Calculated properties

Calculations on FeO4V2 (Fd-3m) with optB86b-vdW yield a calculated electronic band gap of 0.00 eV.
With r2SCANh, we obtain for ZrS3 (P21/m) a calculated electronic band gap of 2.07 eV. Experiment gives ZrS3 (P21/m) an optical gap of 2.17 eV (monoclinic, single crystal, optical transmission).